| compound | case | theory | remark | segregation energy from a substitutional site in bulk Al3Sc (negative if bound) [eV] |
|---|---|---|---|---|
| Ni replacing Al at the Σ3 (112) symmetric tilt boundary about [1-10] in Cu3Au-type Al3Sc | on the Al site under the strongest compression, 1 solute/1.64 nm² | r²SCAN | not checked against measurements | -0.21 |